First-principles data

Crystal; Symmetry; System; Functional; Remark; Result
pristine C54-TiSi₂(001); -; "tricarbonyl(trimethylenemethane)ruthenium adsorbed on a full inhibitor layer of 3-hexyne (bound by hexyne → C6H9* + H*; 2.6 per nm²), less one molecule per cell,, A = 1.57 nm², P = 10 Pa"; transition-state theory on r2SCAN+rVV10; "not checked against measurements; the slab has a lower form; with estimated vibrations"; log10 θeq of the intact molecule at 250 °C, neglecting reactions -5.3
the gas-phase dissociative electron attachment e⁻ + ZnH(NiPr2) → Zn(NiPr2) + H⁻; -; -; ωB97M-V//ωB97X-D3(BJ); not checked against measurements; thermochemical reaction threshold ΔE(0 K) 2.78 eV
InP (F-43m) with Mg replacing 3.12% of the In atoms (6.1×10²⁰ cm⁻³); -; neutral impurity under periodic boundary conditions, site-symmetry group -43m, cell constrained to the undoped r2SCAN+rVV10 lattice; DFT-r2SCAN; not checked against measurements; "average first-shell distance around magnesium 2.516 Å; shift of Mg away from its nominal lattice site 0.00 Å; mean undoped-host bond length at the substitution site 2.549 Å"
MgO; Fm3̄m, No. 225; Pb_Mg defect; r2SCAN with HSE06 band edges; such peaks were too low in GaN; emission peak energy for radiative electron capture in charge state +1 2.25 eV
the gas-phase dissociative ionization e⁻ + Hf(OMe)3(SMe) → Hf(OMe)3⁺ + SMe + 2 e⁻; -; -; ωB97M-V//ωB97X-D3(BJ); not checked against measurements; thermochemical reaction threshold ΔE(0 K) 9.83 eV
non-crystalline InGaZnO₄ formed by cooling at 3 kelvin per picosecond; -; "O atom (bonded to 1 In, 1 Ga and 1 Zn; 3.12 Å from the defect) at an O vacancy (charge +2; the missing O was bonded to 3 Ga; nearest metals Ga at 1.7 Å, Ga at 2.1 Å, Ga at 2.7 Å, Ga at 2.7 Å and In at 3.3 Å)"; DFT-r2SCAN; "not checked against measurements; a learned potential made the glass; includes a lasting rearrangement of the glass; without the cell's charged background, about 0.2 eV higher per unit of positive charge; with the core hole its sign may differ"; "O 1s binding energy shift in the initial-state approximation, relative to the O mean in the pristine film 0.01 eV; O 1s BE shift (initial state only, same atom, defective minus pristine) -0.17 eV"
reaction Al(N(CH3)2)(Me-amd)* → Al(N(CH3)2)* + Me-amd* on Al-terminated θ-CuAl2(001); -; Me-amd: N,N'-dimethylacetamidinate; RPBE//rev-vdW-DF2; -; energy barrier for the surface reaction from the adsorbed initial state 0.30 eV
surface reaction RuO(OH)(ads) + H(ads) → RuO(ads) + H₂O(ads) on Ru(0001); -; -; r2SCAN+rVV10//rev-vdW-DF2; this method puts whole depositions too far uphill; reaction energy for separately adsorbed reactants and products 0.96 eV
the aqueous oxidation of the In-Sb bond of InCl2(H2O)-SbH2 (a cluster model of InSb) by H2O2; -; 3 further explicit waters, etchant at 1 mol/L, multistep oxidation; PBE0-D3(BJ)/SMD//B3LYP-D4; "this method missed its lab check; B3LYP-D4 and ωB97M-V disagree, so the saddle may be misplaced; the metal has fewer neighbors than in many solids, so may react far more easily than its film; the metal may hold too few waters; ωB97M-V's barriers on metals are below measured ones"; "effective activation Gibbs energy at 25 °C (maximum rise above the lowest preceding minimum, reactants included) 92.4 kJ/mol; log10 of the Eyring rate constant per bond (s⁻¹) at 25 °C and 1 M etchant -3.4"
the Σ75 (7-51)[11-2] symmetric tilt grain boundary in CsCl-type IrAl; -; -; PBEsol + spin-orbit coupling + Landauer transport; "the same calculation in r2SCAN missed its lab check on pure metals' clean boundaries; may not be converged"; "specific resistance 7.60 fΩ m²; average electron reflection coefficient 70.0 %; G/A (Landauer) 0.09218 ×10¹⁵ S/m²"
isolated neutral Zr–Xe diatomic system; -; lowest electronic state found, head-on collision, vs. center-of-mass energy; scalar-relativistic ωB97M-V; not checked against measurements; "turning-point distance for a collision energy of 1000 eV 0.709 Å; turning-point distance for a collision energy of 3000 eV 0.504 Å"
HfCp2Me2 adsorbed on hydroxylated monoclinic HfO2(-111), with 2.3 terminal OH and 2.3 bridging OH per nm²; -; molecular adsorption, coverage 0.76 nm⁻²; ωB97M-V//r2SCAN+rVV10; not checked against measurements; electronic adsorption energy ΔE_ads, exothermic negative -1.30 eV